Calculated properties

Formula; Space group; Case; Theory; Remark; Result
cubic RuSi; Pm-3m, No. 221; in shear on (110) along [001], other stresses relaxed; r2SCAN meta-GGA; -; "strain normal to the shear plane at 1.4% shear strain 0.0 %; strain normal to the shear plane at 3.5% shear strain 0.0 %; strain normal to the shear plane at 7% shear strain 0.3 %; strain normal to the shear plane at 10.5% shear strain 1.0 %"
Si(100)-(2×1), with one H on each dimer atom; -; "band of the Si-H stretch of SiH bonded to three Si (the 2nd highest in wavenumber of 3 such; 2 modes per cell) at the reacting site after the step Si-H* + Ir(acac)3 → Si-Ir(acac)2* + Hacac, 1.2 nm² cell"; r²SCAN+rVV10; the product may have lower forms; "intensity-weighted mean harmonic frequency 2210 1/cm; Morse estimate of the anharmonic vibrational wave number 2134 1/cm; harmonic wavenumber after deuteration (H → D) 1589 1/cm"